DFT results

Q: What does DFT-r2SCAN give for NbP2O7 (space group P21) (at 300 K)?
A: The frequency below which heat is carried in 100 nm grains (50%) is 68 cm-1 and the frequency below which heat is carried in 100 nm grains (90%) is 231 cm-1.

Task: estimate the r2SCAN+U result for Ni2HfSnO6 (space group R3) (at 300 K).
Answer: frequency below which heat is carried in 100 nm grains (50%) 84 cm-1 and frequency below which heat is carried in 100 nm grains (90%) 212 cm-1

Task: estimate the r2SCAN+rVV10 result for ZrSeS (space group P21/m) (calculated at 300 K).
Answer: frequency below which heat is carried in 100 nm grains (50%) 72 cm-1 and frequency below which heat is carried in 100 nm grains (90%) 135 cm-1

Q: What does DFT-r2SCAN give for CaSiN2 (space group Pbca) (at 600 K)?
A: The frequency below which heat is carried in 100 nm grains (50%) is 94 cm-1 and the frequency below which heat is carried in 100 nm grains (90%) is 579 cm-1.

Task: estimate the DFT-r2SCAN result for CrVO4-type thallic phosphate (calculated at 600 K).
Answer: frequency below which heat is carried in 100 nm grains (50%) 62 cm-1 and frequency below which heat is carried in 100 nm grains (90%) 286 cm-1

Q: What does DFT-r2SCAN give for YbBa2SbO6 (space group Fm-3m) (calculated at 300 K)?
A: The frequency below which heat is carried in 100 nm grains (50%) is 110 cm-1 and the frequency below which heat is carried in 100 nm grains (90%) is 195 cm-1.

Q: What does r2SCAN+U give for V3BaO8 (space group P21/m) (calculated at 300 K)?
A: The frequency below which heat is carried in 100 nm grains (50%) is 128 cm-1 and the frequency below which heat is carried in 100 nm grains (90%) is 379 cm-1.

Task: estimate the r2SCAN+rVV10 result for AgYBaTe2Se (space group Cmcm) (calculated at 300 K).
Answer: frequency below which heat is carried in 100 nm grains (50%) 40 cm-1 and frequency below which heat is carried in 100 nm grains (90%) 100 cm-1